Simulation summary

Compound  Symmetry  Method  Result
Zr₃Co₅B₂  P4/mbm, No. 127  r²SCAN  computed Eg 0.00 eV
CaGaGe  P63/mmc  GGA-PBEsol  net spin moment 0.00 μB/atom